{"formula": "Y2BiSbS6", "sg": "Pm", "xc": "LDA", "remark": "doubtful: it includes the strain energy of another functional's geometry", "energy of mixing from YSbS3 and YBiS3 in the P21/m structure [meV/atom]": -0.359}